Calculated properties

SiO2/Si0.75Ge0.25(001) strained to Si, O atom (bonded to 2 Si at 1.62 to 1.71 Å with an angle of 167°; 3.8 Å from the defect's centre; 0.1 Å into the amorphous SiO2 from the interface) at a Si vacancy (charge -1; spin moment 1 μB; 3.4 Å into the Si0.75Ge0.25 from the interface) in a stack; PBEsol ΔSCF on HSE06 geometries (remark: atoms' shifts narrowly missed their lab check; one small model of the interface; the alloy is an ordered stand-in; the mean of any spin-split line; atoms move off their sites; a bond of the stack has broken; the defect has rebonded away from its first site); O 1s core-level shift relative to the same atom in the defect-free structure -0.70 eV
RuO2(110) at zero adsorbate coverage, etch step XeF2(g) → 2 F (each on 1 Ru) + Xe (near the surface, with no covalent bond to it) (XeF2 breaking its Xe-F bond), 1.18 nm² supercell; RPBE//r2SCAN+rVV10 (remark: not checked against measurements; its electronic state is in doubt; r2SCAN+rVV10's magnetism here may be an artefact); reaction energy relative to the separated reactants -3.81 eV